Calculations on CdTe (F-43m) (stretched along [221], otherwise unconstrained) with DFT-PBEsol (remark: not checked against measurements) yield an ε_eng at peak tensile stress of 20 %.

Calculations on GaN (F-43m) (stretched along [111], otherwise unconstrained) with DFT (r2SCAN) (remark: not checked against measurements) yield an ε_eng at peak tensile stress of 13.6 %.

Calculations on AuSn (P63/mmc) (NiAs structure, under uniaxial tensile stress along [0001]) with DFT (r2SCAN) (remark: not checked against measurements) yield an ε_eng at peak tensile stress of 6.6 %.

Calculations on BeO (P63mc) (WZ, [2-1-10] tension, other σ_ij = 0) with DFT-PBEsol (remark: not checked against measurements; in r2SCAN an instability sets in before the peak) yield an ε_eng at peak tensile stress of 27.5 %.

Calculations on Si2N2O (Cmc21) (sinoite structure, axes c < b < a, in tension along [100], other stresses relaxed) with DFT-PBEsol (remark: not checked against measurements; in r2SCAN an instability sets in before the peak; the crystal gives way abruptly) yield an ε_eng at peak tensile stress of 31.2 %.

Calculations on Co (Fm-3m) (in tension along [111], other stresses relaxed) with RPBE (remark: not checked against measurements; the functionals may not fail in the same way; in PBEsol an instability sets in before the peak) yield an ε_eng at peak tensile stress of 25 %.

Calculations on TiO2 (I41/amd) (anatase-type lattice, tensile strain along [110] under uniaxial stress, other stresses relaxed) with RPBE (remark: not checked against measurements; in r2SCAN an instability sets in before the peak) yield an ε_eng at peak tensile stress of 40 %.

Calculations on PtAl2 (Fm-3m) (fluorite lattice, pulled along [210], free to deform laterally and in shear) with DFT-PBEsol (remark: not checked against measurements; in r2SCAN an instability sets in before the peak) yield an ε_eng at peak tensile stress of 32.5 %.

Calculations on Pd2Si (P-62m) (Fe2P-type structure, in tension along [10-10], other stresses relaxed) with DFT (r2SCAN) (remark: not checked against measurements; in r2SCAN an instability sets in before the peak) yield an ε_eng at peak tensile stress of 50 %.

With RPBE, we obtain for ZrSi2 (Cmcm) (C49 (axes c < a < b), relaxed uniaxial tension in the [010] direction) (remark: not checked against measurements) an ε_eng at peak tensile stress of 20 %.

With RPBE, we obtain for CdS (F-43m) (stretched along [100], otherwise unconstrained) (remark: not checked against measurements; in r2SCAN an instability sets in before the peak) an ε_eng at peak tensile stress of 52.5 %.

Calculations on Si (P63/mmc) (hexagonal-diamond structure, in tension along [2-1-10], other stresses relaxed) with DFT (r2SCAN) (remark: not checked against measurements) yield an ε_eng at peak tensile stress of 25 %.